DFT results

Crystal, Space group, System, Theory, Workfunction [eV]
Ca₃RuO, Pm3̄m, (110) face, r2SCAN meta-GGA, 2.47
BaLaPdGe, Pmmn, (001) face, r²SCAN+rVV10, 2.10
SnGe₂, Imma, (013) face, r2SCAN meta-GGA, 4.71
Mg₅Ag₉, Cm, (010) face, r2SCAN meta-GGA, 3.89
NiSn₄, P3₁21, "(101̄2) face, treated as non-magnetic", r2SCAN meta-GGA, 4.39
C53O, R3m, (11-20) surface, r2SCAN meta-GGA, 4.74
Bi₃OTe₃, P6₃/m, (123̄1) face, r²SCAN+rVV10, 4.16
Re4OsN, P-6m2, (0001) surface, r2SCAN meta-GGA, 5.75
SrY₂Rh₉, R3̄m, (101̄1) face, r2SCAN meta-GGA, 2.99
YNi₄Si, Cmmm, "(131) face, treated as non-magnetic", r2SCAN meta-GGA, 4.14
Sc₂GaSi₂, P4/mbm, (110) face, r2SCAN meta-GGA, 3.91
Ta2NbBi, P4/nmm, (001) surface, r2SCAN meta-GGA, 4.05
Hg₂Nb₉N₈, R3m, (0001) face, r2SCAN meta-GGA, 4.73
CoGeAs, P2₁/c, (011) face, r2SCAN meta-GGA, 4.61
TiRhSi, Pnma, (210) face, r2SCAN meta-GGA, 4.64
A15 V₃Pt, Pm3̄n, (211) face, r2SCAN meta-GGA, 4.11